Simulation summary

## *Al(CH3)Cl → *Al(CH3) + *Cl over Rh(111)
optB88-vdW//rev-vdW-DF2 results
remark: the same calculation in rev-vdW-DF2 missed its lab check; the saddle is mainly another motion than the bond's breaking
activation barrier from the adsorbed reactant: 0.15 eV

## *CH3C(CH3)CH3 → *CH3C(CH2)CH3 + *H over Ru(10-15)
RPBE//rev-vdW-DF2 results
activation barrier from the adsorbed reactant: 0.04 eV

## dissociation of adsorbed AlFI into AlI* and F* on Al-terminated Al3Ta(110)
optB88-vdW//rev-vdW-DF2 results
remark: the same calculation in rev-vdW-DF2 missed its lab check
activation barrier from the adsorbed reactant: 0.67 eV

## breakdown of CHCCCHCHC already adsorbed on iridium (211) into CCHCHC* and CHC*
optB88-vdW//rev-vdW-DF2 results
remark: the same calculation in rev-vdW-DF2 missed its lab check
activation barrier from the adsorbed reactant: 1.15 eV

## WO2F2(ads) → WO2F(ads) + F(ads) on Si-terminated tetragonal WSi2(112)
optB88-vdW//rev-vdW-DF2 results
remark: the same calculation in rev-vdW-DF2 missed its lab check; the barrier may be too low, as DFT didn't follow the whole path
activation barrier from the adsorbed reactant: 0.38 eV
energy of the transition state relative to the gas-phase reactant: -2.68 eV

## dissociation of adsorbed Al(CH3)2Cl2 into Al(CH3)2Cl* and Cl* on Al-terminated Al3Ti(110)
rev-vdW-DF2 results
remark: this method missed its lab check; the saddle is mainly another motion than the bond's breaking
activation barrier from the adsorbed reactant: 0.47 eV

## the reaction IrF* → Ir* + F* on Si-terminated IrSi(011) (axes b < a < c)
RPBE//rev-vdW-DF2 results
remark: the saddle has no imaginary mode on a rigid slab; an earlier saddle may be higher
activation barrier from the adsorbed reactant: 0.46 eV

## Rh(CH2CHCH2)(CO)2* decomposition to Rh(CO)2* + CH2CHCH2* on an Si-terminated MnP-type RhSi(011) slab with axes labelled so that b < a < c
rev-vdW-DF2 results
remark: this method missed its lab check
activation barrier from the adsorbed reactant: 0.15 eV
energy of the transition state relative to the gas-phase reactant: -2.68 eV

## dissociation of adsorbed SiClCH3 into SiCH3* and Cl* on Si-terminated Mo3Si(110)
RPBE//rev-vdW-DF2 results
activation barrier from the adsorbed reactant: 0.34 eV

## dissociation of adsorbed CH3CHCH2 into CH3CHCH* and H* on Al-terminated θ-CuAl2(001)
optB88-vdW//rev-vdW-DF2 results
remark: the same calculation in rev-vdW-DF2 missed its lab check
activation barrier from the adsorbed reactant: 1.40 eV
energy of the transition state relative to the gas-phase reactant: 0.25 eV

## reaction Co(acac)2* → Co(acac)* + acac* on Si-terminated CoSi2(111), acac: acetylacetonate
r2SCAN+rVV10//rev-vdW-DF2 results
remark: the same calculation in rev-vdW-DF2 missed its lab check; may be bound too weakly, as this method favours another spin; DFT didn't follow the whole path
activation barrier from the adsorbed reactant: 0.54 eV
energy of the transition state relative to the gas-phase reactant: -1.63 eV

## HCHO* → HCO* + H* on Al/Ir-terminated IrAl(110)
rev-vdW-DF2 results
remark: this method missed its lab check
activation barrier from the adsorbed reactant: 0.56 eV
energy of the transition state relative to the gas-phase reactant: -0.80 eV

## *MoOCl4 → *MoOCl3 + *Cl on Mo(110) predosed with oxygen to 10.7 atoms nm⁻², 1.12 nm² surface supercell
rev-vdW-DF2 results
remark: this method missed its lab check on clean surfaces' barriers; the layer rearranges into a higher form than its reference, and a lower one may exist; a pose with a barely broken bond is lower; an adsorbed state may be short-lived; it may split as it lands; the layer has a lower arrangement that the search missed; the barrier may be far too high, as the path may not begin at the reactant's lowest pose; a lower path, on which other bonds change too, may exist
activation barrier from the adsorbed reactant: 0.48 eV

## breakdown of CHCHCCO already adsorbed on copper (111) into C2H2* and CCO*
RPBE//rev-vdW-DF2 results
activation barrier from the adsorbed reactant: 1.27 eV

## O2* → 2 O* on Al/Co-terminated CoAl(110)
rev-vdW-DF2 results
remark: this method missed its lab check; it probably has a faster way to split
activation barrier from the adsorbed reactant: 0.03 eV
energy of the transition state relative to the gas-phase reactant: -2.20 eV

## the reaction TiBr4* → TiBr3* + Br* on N/Ti-terminated TiN(100)
optB88-vdW//rev-vdW-DF2 results
remark: the same calculation in rev-vdW-DF2 missed its lab check
activation barrier from the adsorbed reactant: 0.96 eV
energy of the transition state relative to the gas-phase reactant: -2.98 eV